Simulation summary

* Hf2Hg (I4/mmm), (103) surface: r2SCAN+rVV10 surface formation energy 1.91 J m⁻²